At the HISS level, rhombohedral cadmium cyanamide (R-3m) shows a theoretical widest band gap in the vicinity of the Fermi level of 4.334 eV and a theoretical HOMO-LUMO energy gap ΔE_HL of 4.334 eV.
At the DD-PBE0 level, a neutral C-on-Si antisite (site 5 of 7) in TiSi7C8 (Cm) (64-atom cell) shows a theoretical widest band gap in the vicinity of the Fermi level of 2.395 eV and a theoretical HOMO-LUMO energy gap ΔE_HL of 2.395 eV.